Calculations on a C vacancy near the interface of SiO2 on 4H-SiC(11-20) (0.7 Å into the 4H-SiC from interface 1, at a site bonded to 4 Si) with hybrid DFT (HSE06) (remark: one site in one model; the defect moves or rebonds away from this site; includes a wider rearrangement of the stack; this method missed its lab check) yield an E<sub>t</sub> − E<sub>v</sub> (+1/0), 4H-SiC of 1.40 eV, an E<sub>C</sub> − E(+1/0) for 4H-SiC of 1.74 eV, a (+1/0) charge transition level above the a-SiO<sub>2</sub> VBM of 3.80 eV, a (+1/0) charge transition level below the CBM of amorphous SiO<sub>2</sub> of 3.67 eV, an E<sub>t</sub> − E<sub>v</sub> (0/-1), 4H-SiC of 2.88 eV and an E<sub>C</sub> − E(0/-1) for 4H-SiC of 0.26 eV. With hybrid DFT (HSE06), we obtain for Si on C's site near the interface of Al2O3 on 4H-SiC(0001) (3.2 Å into the 4H-SiC from interface 2, the C face, (000-1), of 4H-SiC against Al2O3, at a site bonded to 4 Si) (remark: one site in one model; one charge is only metastable; this method missed its lab check) an E<sub>t</sub> − E<sub>v</sub> (+2/+1), 4H-SiC of -0.18 eV, an E<sub>C</sub> − E(+2/+1) for 4H-SiC of 3.31 eV, a (+2/+1) charge transition level above the a-Al<sub>2</sub>O<sub>3</sub> VBM of 2.33 eV and a (+2/+1) charge transition level below the CBM of amorphous Al<sub>2</sub>O<sub>3</sub> of 3.10 eV.